Computed values

With DFT (LDA), we obtain for Li₄Cs₂BrCl₅ (I4̄2m) an E_form of -2.01 eV per atom.
Calculations on ordered Al₀.₅Ga₀.₅OCl (Pmm2) with SevenNet-l3i5+D3(BJ) (machine-learned potential) yield a frequency of the lowest Γ-point optical mode (negative values denote imaginary frequencies) of 105.1 cm-1.
With PET-OMat-S (machine-learned potential), we obtain for silicon hexaboride (Pm3̄m) a frequency of the lowest Γ-point optical mode (negative values denote imaginary frequencies) of -231.6 cm-1.
With DFT (r2SCAN), we obtain for MgScCu3Ag (R3m) an average volume per atom of 15.5 Å^3/atom.
With r2SCAN+rVV10, we obtain for SnAlTe₃ (P3̄1m) ((0001) plane strained biaxially by +2%) an out-of-plane strain normal to (0001) of -1.200 %.
Calculations on Sc6AlGaSi4 (C2/m) with DFT (r2SCAN) (remark: without LO-TO splitting) yield a top zone-centre optical mode of 389 cm-1.
Calculations on AuRb₂CsF₄ (Imm2) with DFT (r2SCAN) yield a frequency of the lowest Γ-point optical mode (negative values denote imaginary frequencies) of -179.7 cm-1, an average ε∞ of 2.572 and a polarization-averaged long-wavelength refractive index of 1.604.
With hybrid DFT (HSE06), we obtain for Ga₃Sc₂La (P4/mmm) a frequency of the lowest Γ-point optical mode (negative values denote imaginary frequencies) of 77.20 cm-1.
With hybrid DFT (HSE06), we obtain for Zr₄Pt₃HfN₂ (Fmmm) a frequency of the lowest Γ-point optical mode (negative values denote imaginary frequencies) of -326.7 cm-1.
Calculations on Ag₃AsSe₄ (P4̄3m) ((111) plane strained biaxially by -2.4%) with r2SCAN+D3(BJ) yield a density of states within about 0.2 eV of the Fermi energy of 0.359 states/eV per atom.
With hybrid DFT (HSE06), we obtain for Sr2CuO3 (Immm) (-1% uniaxial strain along [001]) a density of states within about 0.2 eV of the Fermi energy of 0.086 states/eV per atom, an E(ε) − E(0) of 0.768 meV atom⁻¹ and a tension-positive uniaxial stress of -1.732 GPa.
With DFT (r2SCAN), we obtain for TiWNbO₉ (P3m1) (in the unit cell of NbWIrO₉) (remark: doubtful) a net magnetic moment μ of 0.25 Bohr magnetons per atom.